DFT results

According to r2SCAN meta-GGA, La₃Rh₂Pt (space group R-3c, No. 167) has a calculated bandgap of 0.00 eV.
According to r2SCAN meta-GGA, B₃NO₆ (space group C2, No. 5) has a ρ of 0.73 g/cm³, a ΔE vs. competing phases of 75 meV atom⁻¹ and a crystal binding energy relative to isolated atoms of 5.91 eV/atom.
At the r2SCAN meta-GGA level, Mg₂RhAs (space group P6₃/mmc, No. 194) shows a compression modulus of 95 GPa.
At the r²SCAN+U+rVV10 level, molybdenum oxydibromide (space group P4₂/mcm, No. 132) shows a net magnetization of 0.00 μB/atom.